DFT results

TmPtAl(100) slab (#62), Tm termination above Al by r²SCAN -> E_surf 1.55 J m⁻²
RhSi (Pnma), (001) surface, ending in Si over Rh by r²SCAN -> E_surf 2.26 J m⁻²
Pr3NS3(001) slab (#62), S termination above S, Pr, Pr, Pr, NS, NS, Pr, Pr, Pr, S, S, S, S and 2 Pr by r²SCAN -> E_surf 0.51 J m⁻²
InCr2Se4(111) slab (#227), a half-occupied layer of Cr termination above In by r²SCAN -> E_surf 0.53 J m⁻²
Ba5Mo2O10(010) slab (#9), a half-occupied layer of Ba4O2 termination above O by r²SCAN+U -> E_surf 0.67 J m⁻²
Ba2Ir3O9(100) slab (#197), a half-occupied layer of Ba termination above a half-occupied layer of O, a half-occupied layer of O, a half-occupied layer of Ba and IrO2 by r²SCAN -> E_surf 1.04 J m⁻²
FeVO4·H2O(1-10) slab (#2), H (out of H2O) termination above OH (out of H2O) and O by r²SCAN+U -> E_surf 0.42 J m⁻²
LaAg2F6(001) slab (#12), Ag termination above F by r²SCAN -> E_surf 0.33 J m⁻²
Bi3GaS6 (Cmc21), (110) surface, ending in S over Bi by r²SCAN+rVV10 -> E_surf 0.41 J m⁻²
Np(P2S6)2(100) slab (#88), PS termination above S by r²SCAN -> E_surf 0.13 J m⁻²
ReAl12(110) slab (#204), a half-occupied layer of Al termination above 2 Al and 2 Al by r²SCAN -> E_surf 1.17 J m⁻²
BaPb(010) slab (#63), Ba termination above Pb by r²SCAN -> E_surf 0.28 J m⁻²
Ho2CoIn8(101) slab (#123), a half-occupied layer of In termination above In and Ho by r²SCAN -> E_surf 0.95 J m⁻²
TeO2 (Pmc21), (110) surface, ending in O over TeO by r²SCAN+rVV10 -> E_surf 0.52 J m⁻²
RbBiSiS4(001) slab (#14), Rb termination above S by r²SCAN+rVV10 -> E_surf 0.26 J m⁻²
C16H20CoN14S2(111) slab (#2), S (out of HNS) termination above CH, HN (out of HNS) and CH2 by r²SCAN+rVV10 -> E_surf 0.16 J m⁻²